Computed values

Calculations on tetragonal Al₇Cd₁₆Ag₈SbS₃₂ (space group I4̄2m) with r²SCAN yield a hole mass in the heaviest direction of 4.30 mₑ, a holes' distance to the next band at their edge of 0.78 eV, a holes' least distance to the next band, among the states near their edge of 0.66 eV and a distance from the holes' edge to the other spin's of 0.00 eV.
With r²SCAN, we obtain for rhombohedral IrSc₃O₆ (space group R3̄) a hole mass in the heaviest direction of 4.69 mₑ, a holes' distance to the next band at their edge of 0.05 eV, a holes' least distance to the next band, among the states near their edge of 0.00 eV and a distance from the holes' edge to the other spin's of 0.00 eV.
With r2SCAN+rVV10, we obtain for monoclinic GaInAg₂Te₂Se₂ (space group C2) a hole mass in the heaviest direction of 0.79 mₑ, a holes' distance to the next band at their edge of 0.03 eV, a holes' least distance to the next band, among the states near their edge of 0.02 eV and a distance from the holes' edge to the other spin's of 0.00 eV.
With r²SCAN, we obtain for trigonal MnZn₃₅O₃₆ (space group P3m1) (remark: or more) a hole mass in the heaviest direction of 50 mₑ.
With r²SCAN, we obtain for trigonal In₄Sc₂O₉ (space group P3̄c1) a hole mass in the heaviest direction of 2.27 mₑ, a holes' distance to the next band at their edge of 0.22 eV, a holes' least distance to the next band, among the states near their edge of 0.00 eV and a distance from the holes' edge to the other spin's of 0.00 eV.
Calculations on tetragonal perovskite TiBaO₃ with r2SCAN+rVV10 (remark: or more) yield a hole mass in the heaviest direction of 50 mₑ.
With r²SCAN, we obtain for tetragonal Al₄C₂SeS (space group I4̄) a hole mass in the heaviest direction of 0.99 mₑ, a holes' distance to the next band at their edge of 0.00 eV, a holes' least distance to the next band, among the states near their edge of 0.00 eV and a distance from the holes' edge to the other spin's of 0.00 eV.
With r2SCAN+rVV10, we obtain for MgIn2Te4 (space group I-4) a hole mass in the heaviest direction of 0.78 mₑ, a holes' distance to the next band at their edge of 0.00 eV, a holes' least distance to the next band, among the states near their edge of 0.00 eV and a distance from the holes' edge to the other spin's of 0.00 eV.
Calculations on tetragonal SrS₂ (space group I4/mcm) with r2SCAN+rVV10 yield a hole mass in the heaviest direction of 2.37 mₑ, a holes' distance to the next band at their edge of 1.22 eV, a holes' least distance to the next band, among the states near their edge of 1.11 eV and a distance from the holes' edge to the other spin's of 0.00 eV.
As measured, ZnGeP2 (I-42d) has a hole mass of 0.5 m_e (260 to 430 K, transport). Calculations on chalcopyrite ZnGeP2 (space group I-42d) with r²SCAN yield a hole mass in the heaviest direction of 0.40 mₑ, a holes' distance to the next band at their edge of 0.08 eV, a holes' least distance to the next band, among the states near their edge of 0.01 eV and a distance from the holes' edge to the other spin's of 0.00 eV.
Calculations on rhombohedral HgMg₄S₅ (space group R3m) with a calculation of effective masses (r2SCAN on HSE06's structure, without spin-orbit coupling) (remark: or more) yield a hole mass in the heaviest direction of 50 mₑ.
With r2SCAN+rVV10, we obtain for tetragonal VMg₄O₅ (space group I4/m) (remark: or more) a hole mass in the heaviest direction of 50 mₑ.
With r2SCAN+rVV10, we obtain for monoclinic Ta₄HfBa₃O₁₅ (space group Pc) (remark: or more) a hole mass in the heaviest direction of 50 mₑ.
Calculations on trigonal Zn₂CaN₂ (space group P3̄m1) with r²SCAN yield a hole mass in the heaviest direction of 1.49 mₑ, a holes' distance to the next band at their edge of 0.00 eV, a holes' least distance to the next band, among the states near their edge of 0.00 eV and a distance from the holes' edge to the other spin's of 0.00 eV.
Calculations on monoclinic TmP₅ (space group P2₁/m) with r2SCAN+rVV10 yield a hole mass in the heaviest direction of 1.27 mₑ, a holes' distance to the next band at their edge of 0.25 eV, a holes' least distance to the next band, among the states near their edge of 0.18 eV and a distance from the holes' edge to the other spin's of 0.00 eV.
With r²SCAN, we obtain for orthorhombic Ta₂BaO₆ (space group Pbam) a hole mass in the heaviest direction of 6.69 mₑ, a holes' distance to the next band at their edge of 0.22 eV, a holes' least distance to the next band, among the states near their edge of 0.00 eV and a distance from the holes' edge to the other spin's of 0.00 eV.
Calculations on trigonal Nb₆Mg₃O₁₁ (space group P3̄m1) with r²SCAN yield a hole mass in the heaviest direction of 4.04 mₑ, a holes' distance to the next band at their edge of 0.00 eV, a holes' least distance to the next band, among the states near their edge of 0.00 eV and a distance from the holes' edge to the other spin's of 0.00 eV.
With r²SCAN, we obtain for monoclinic Al₃YN₄ (space group Cm) (remark: or more) a hole mass in the heaviest direction of 50 mₑ.
Calculations on orthorhombic Mg₂GeSiN₄ (space group Pmn2₁) with a calculation of effective masses (r2SCAN on HSE06's structure, without spin-orbit coupling) (remark: or more) yield a hole mass in the heaviest direction of 50 mₑ.
Calculations on YBi15O24 (space group Pm) with r²SCAN yield a hole mass in the heaviest direction of 5.62 mₑ.
With r²SCAN, we obtain for rhombohedral InAsO₃ (space group R3m) a hole mass in the heaviest direction of 4.58 mₑ, a holes' distance to the next band at their edge of 0.64 eV, a holes' least distance to the next band, among the states near their edge of 0.35 eV and a distance from the holes' edge to the other spin's of 0.00 eV.
With r2SCAN+rVV10, we obtain for orthorhombic NaKSiF₆ (space group Pnma) (remark: or more) a hole mass in the heaviest direction of 50 mₑ.